Calculated properties

Be2 Ca1 P2(112̄0) slab (P3̄m1), 9.3-Å-thick slab by MACE-MPA-0 (machine-learned potential) → surface energy γ 0.78 J/m²
Nb1 O6 Ta2(101) slab (P4₂/mnm), 8.6-Å-thick slab by HSE (remark: doubtful: it includes the strain energy of another functional's geometry) → surface energy γ 1.65 J/m²
C3 Hf2 Nb1(001) slab (I4/mmm), 13.6-Å-thick slab by LDA (remark: doubtful: it includes the strain energy of another functional's geometry) → surface energy γ 2.06 J/m²
TlTaSe3 (Pnma), (001) surface, 22.1 Å film by HISS (remark: doubtful: it includes the strain energy of another functional's geometry) → surface energy γ 0.09 J/m²